DFT results

hexagonal HfMoN2 (P-6m2, no. 187), W(Hf), 12.5% W-doped by TM => D(E) averaged from about 0.4 eV below to about 0.4 eV above E_F 0.435 states/eV per atom
tetragonal BaCaLa2Rh (P4/mmm, no. 123), Vac(Ba) (q = 0), supercell size: 30 atoms by PBEsol => D(E) averaged from about 0.4 eV below to about 0.4 eV above E_F 1.116 states/eV per atom
cubic Ir7Zn (Fm-3m, no. 225), Vac(Ir) (q = 0) (next to 10 Ir and 2 Zn), supercell size: 32 atoms by HSE06 => D(E) averaged from about 0.4 eV below to about 0.4 eV above E_F 0.575 states/eV per atom
Pd3Te2 (Cmcm), Cd substituting for Pd (9-fold site), 5.56% Cd by r2SCAN+SOC => D(E) averaged from about 0.4 eV below to about 0.4 eV above E_F 0.502 states/eV per atom
orthorhombic Ti5In2As (Fmmm, no. 69) by PBEsol => D(E) averaged from about 0.4 eV below to about 0.4 eV above E_F 0.823 states/eV per atom
monoclinic Be2Pb2PAs3 (C2, no. 5) by LDA => D(E) averaged from about 0.4 eV below to about 0.4 eV above E_F 0.078 states/eV per atom
monoclinic La3PSe2 (C2/m, no. 12), Se(P) (q = 0), supercell size: 36 atoms by r²SCAN => D(E) averaged from about 0.4 eV below to about 0.4 eV above E_F 0.479 states/eV per atom
monoclinic Sr3Pd7In2 (C2/m, no. 12), Vac(Pd) (q = 0) (6-fold site), supercell size: 36 atoms by HSE06 => D(E) averaged from about 0.4 eV below to about 0.4 eV above E_F 0.356 states/eV per atom